First-principles data

Formula & Symmetry & System & Functional & Remark & Result \\
\hline
Pb4O2TeSe & Amm2, orthorhombic & - & SG4 & - & electron effective mass 0.40 m_e \\
PbPdBr6 & R-3m, rhombohedral & - & HSE & - & computed smallest direct gap 0.877 eV \\
Cr3Te4 & R-3 & - & SevenNet-0 (machine-learned potential) & - & volume 24.1 Å³/atom \\
Zn5Fe & Cmmm, orthorhombic & - & GGA-PBEsol & - & magnetic moment 0.31 μB/atom \\
Fe3CrTi4 & P4/mmm, tetragonal & - & GGA-PBEsol & - & formation energy -0.33 eV/atom \\
La2Lu2Ge2O & I4/mmm & - & r²SCAN & - & volume 23.4 Å³/atom \\
AlIn2Sb3 & I4/mmm, tetragonal & - & r²SCAN & - & density of states within about 0.2 eV of the Fermi level 0.563 states/eV per atom \\
RaLi2SiSe4 & I-42m, tetragonal & keeping the Li2RaGeSe4 lattice & PET-MAD-S 1.6 (machine-learned potential) & - & elastic constant C44 17.97 GPa; Poisson's ratio (Hill average) 0.287; longitudinal speed of sound in a polycrystal 3.417 km/s; transverse speed of sound in a polycrystal 1.867 km/s; elastic Debye temperature 205.5 K \\
SnNi7 & P-6m2, hexagonal & keeping the Ni7Ge lattice & GGA-PBEsol & - & mean distance to the nearest neighbour 2.417 Å; mean distance from the Sn site to its 12 nearest neighbours 2.491 Å \\
Mg3Cd3S2Se4 & P3m1, trigonal & - & r2SCAN+rVV10 & - & electron effective mass 0.18 m_e \\
Y4SnSbS2 & P2/m & -2.4% biaxial strain in the (010) plane, other dimensions held & optPBE-vdW & - & computed band gap 0.00 eV \\
Sb2RuFeO6 & Cm, monoclinic & - & MACE-MPA-0 (machine-learned potential) & doubtful: it relaxed to a cell whose proportions differ from the given one's by over 8% & lowest optical phonon at the zone centre (negative if imaginary) 53.56 cm⁻¹ \\
Cu2MgSiSe4 & Pmn2_1, orthorhombic & -1% [010] uniaxial strain & HSE & - & longest distance from Se to its first shell of neighbours 2.612 Å \\
W2CoPt & Pmmm & - & r²SCAN & - & density of states within about 0.2 eV of the Fermi level 0.594 states/eV per atom; mean Fermi velocity 4.371 10⁵ m/s; spin polarisation near the Fermi level 6.42 %; shear modulus (Hill average) 119.7 GPa; Young's modulus (Hill average) 313.9 GPa; largest spin moment on one atom 1.256 μB \\
PdTcO4 & P2_1/c, monoclinic & +3% equibiaxial strain in (001), other strain components zero & r²SCAN & doubtful: two programs disagree under PBEsol & energy relative to the unstrained cell 20.70 meV/atom \\
Co5Al7 & Amm2 & - & GGA-PBEsol & - & computed band gap 0.00 eV \\